First-principles data

bare Ru(0001), surface Ru atom (bonded to 9 Ru, and to Si of the adsorbate; 0.1 Å above the adsorbate-free surface's top heavy atom; one of 2 alike) beside the adsorbed product of the step SiMe3* → SiMe2* + Me* (earlier: SiMe3(NMe2) dissociates at its bond to NMe2), coverage 0.99 per nm² / r²SCAN+rVV10 (remark: the product may have lower forms) / minimum bond distance r$_{min}$(Ru–Ru): 2.61 Å / d$_{max}$(Ru–Ru): 2.80 Å / Ru–Si bond length to the adsorbate: 2.41 Å